Crystal & Space group & System & Theory & Result \\
\hline
Pb2Si4CGe5 & P3m1, #156 & at 1.5 GPa & LDA & calculated bandgap 0.0 eV \\
ordered Hf0.25Zr0.75O2 & Pmm2, #25 & - & r²SCAN & V/N 11 A^3/atom \\